{"formula": "Ca5(PO4)3Cl", "sg": "P63/m", "xc": "DFT-r2SCAN", "P 3p electron count per atom (filled states)": 1.0, "centre of gravity of the occupied P 3p states with respect to the top of the valence band [eV]": -4.70, "O 2p electron count per atom (filled states)": 5.2, "centre of gravity of the occupied O 2p states with respect to the top of the valence band [eV]": -2.38, "Cl 3p electron count per atom (filled states)": 5.8, "centre of gravity of the occupied Cl 3p states with respect to the top of the valence band [eV]": -1.83}